At the mBEEF level, C15 YCo2 (under biaxial strain of -1.6% in the (111) plane) shows a magnetization M of 0.60 μB per atom. In the lab, unstrained YCo2 (amorphous) shows a saturation moment per atom of 1.07 μB (approximate, moment per Co atom).
According to r²SCAN+D4, triclinic C10H24Cu2N4O8 [P-1] (at 0.5 GPa) (remark: not the ground state) has a magnetization M of 0.04 μB per atom.
According to r²SCAN, tetragonal Np2Te5 [P4_2/nmc] (+1% uniaxial deformation along [110]) has a D(E) averaged from about 0.4 eV below to about 0.4 eV above EF of 0.879 states/eV per atom, an electron spin polarization in an energy window around EF of 52.29 %, a largest local magnetic moment (spin contribution) of 3.655 μ_B, an E_strained − E_unstrained of 0.295 meV atom⁻¹ and a uniaxial stress σ (positive in tension) of 0.278 GPa.
According to GGA-PBEsol, monoclinic Nb2CoAl4 [Cm] (magnetic moments reversed on every other (001) plane) has a D(E) averaged from about 0.4 eV below to about 0.4 eV above EF of 0.603 states/eV per atom, a largest local magnetic moment (spin contribution) of 0.372 μ_B and a relative energy (reference: run with ferromagnetic initial moments) of -0.31 meV per Co atom.